| Compound | Symmetry | Case | Theory | Remark | E_surf [J m-2] |
|---|---|---|---|---|---|
| ZnZrHfMg | P4mm | (110) facet, 8.7 Å slab | BLYP | doubtful: it includes the strain energy of another functional's geometry | 1.19 |
| Pd3K2Se4 | Fmmm | (110) facet, 8.2 Å slab | HISS | doubtful: it includes the strain energy of another functional's geometry | 0.88 |
| Sn4NiCo | R-3m | (11-20) facet, 4.3 Å slab | HSE06 | doubtful: it includes the strain energy of another functional's geometry | 0.91 |
| Zr2Sb | I4/mmm | (100) surface, 6.1 Å film | PBEsol | - | 1.69 |